Calculated properties

r2SCAN+rVV10 run on C6H20CuN10 (space group P-1) finished: site moments (Cu) = 0.62 μB
r2SCAN run on PdRh (space group R-3m) finished: electrons per atom (filled shells, Rh 4d) = 8.1, band centre from the Fermi level (filled shells, Rh 4d) = -3.01 eV, electrons per atom (filled shells, Pd 4d) = 9.2, band centre from the Fermi level (filled shells, Pd 4d) = -2.83 eV
r2SCAN+rVV10 run on C14H12N2O6Zn (space group C2/c) finished: mean electron effective mass = 12.00 m_e
r2SCAN+U run on FeKF4 (space group Cmcm) finished: distance to the next valence band of its spin = 0.00 eV
r2SCAN+rVV10 run on C14H20N2O3S (space group P-1) finished: nearest neighbours (C–H) = 1.08 Å, nearest neighbours (C–O) = 1.21 Å, nearest neighbours (C–N) = 1.28 Å, nearest neighbours (C–C) = 1.39 Å, nearest neighbours (O–S) = 1.43 Å
r2SCAN run on Cu2PtSr2 (space group Immm) finished: permittivity at 633 nm (ε1) = -2.0, permittivity at 633 nm (ε2) = 8.9
r2SCAN run on Sn4Ir2Ba (space group Pnma) finished: nearest neighbours (Ir–Sn) = 2.73 Å, nearest neighbours (Ba–Sn) = 3.25 Å
HSE06 run on V3RbFr2F12 (space group R-3) finished: computed least direct gap = 3.35 eV, computed band gap with spin-orbit coupling = 3.35 eV